Simulation summary

Formula, Symmetry, System, Method, Remark, Result
"mono-F-terminated Si(110), one F per top-layer Si", -, "etch step (*Si)SiF3 + F(g) → *Si• + SiF4(g) (F• breaking the last Si-Si back bond; once the site has reacted with 2 F2), 1.25 nm² surface cell", rev-vdW-DF2//r2SCAN+rVV10, r2SCAN+rVV10 missed its lab check on barriers; no saddle was found; semilocal DFT tends to lower or remove radicals' barriers, "effective barrier including desorption, defined as the largest rise from any state to a later state 0.20 eV"
V2N, P-31m, "dissolved Ru, rich limits set by the pure elements or spontaneous vacancies, ignoring other compounds", optB86b-vdW on r2SCAN geometries, not checked against measurements, "equilibrium E_a for interstitial diffusion from the ground-state site, V-rich 4.57 eV; equilibrium E_a for interstitial diffusion from the ground-state site, N-rich 6.22 eV"
P at the Σ9 symmetric tilt boundary with GB plane (221) and tilt axis [1-10] in bcc Mo, -, one impurity atom per 0.89 nm², PBEsol, only its sign in r2SCAN was checked against measurements, "Rice-Wang embrittlement energy per solute atom, signed negative for embrittlers and positive for cohesion enhancers, solute at its lowest-energy site on either fracture surface -0.53 eV"
a free-standing (100) film of 6 cation layers cut from θ (C2/m) Al2O3, -, "indexed on a 11.8 × 2.9 × 5.6 Å cell, 2×1 cell, with 2 HCl taken up on each face per 33 Å² cell", r2SCAN+rVV10, not checked against measurements, "ECN of cation layer 1 from each surface, averaged over the two sides 4.5; ECN of cation layer 2 from each surface, averaged over the two sides 4.9; ECN of cation layer 3 from each surface, averaged over the two sides 4.9"
a Ge dangling bond (backed by two Ge and one O) near the interface of Al2O3 on Ge(001), -, "0.3 Å into the Ge from interface 2, the lower (001) face of Ge against Al2O3, total charge 0, reaction: Ge• + HF → Ge-F + H", LC-ωPBE, "one path at one site in one model; the released atom ends up bonded, not free; the start is hardly a minimum; not checked against measurements", activation energy of the forward reaction 0.05 eV; reaction energy -0.07 eV
nitrogen-on-oxygen substitutional defect in amorphous indium-gallium-zinc oxide (In:Ga:Zn molar ratio of 1:3:2), -, "O site, original bond lengths 1.87 Å (Ga), 2.07 Å (In), 2.07 Å (In)", r²SCAN, "a learned potential made the glass; not checked against measurements, and a related check on crystals missed; one site in one model", "ΔE for filling V_O with ½N₂ (q = 0 → -1, E_F = E_CBM, negative if favorable) 0.84 eV; ΔE for filling V_O with ½N₂ (q = +2 → -1, E_F = E_CBM, negative if favorable) -0.08 eV"
"near-interfacial N-DB (backed by 2 Si, F added) in the Si₃N₄/Si(001) stack", -, 0.6 Å into the a-Si₃N₄ from interface 2, HSE06, "one site in one model; the site was built around H, so may be tight; a lower structure may be missing; not checked against measurements", "BE relative to gas-phase atomic F (E_F − E_V = 0 in Si, positive = favorable binding) 0.86 eV; dissociation energy to release a free F atom with the Fermi level at midgap of Si (positive if bound) 0.30 eV; binding energy referenced to a single F atom in vacuum (n-type limit with E_F at the Si CBM, positive for exothermic binding) -0.27 eV"
amorphous indium gallium zinc oxide (In:Ga:Zn = 3:1:2 in atomic ratio) with interstitial hydrogen, -, "E_F at CBM, ½H₂ as reference state, 168-atom structure no. 2", HSE06, a learned potential made the glass; not checked against measurements; includes a lasting rearrangement of the glass, formation energy E_f at the most favorable site for OH with two neighboring trapped electrons at charge -1 0.22 eV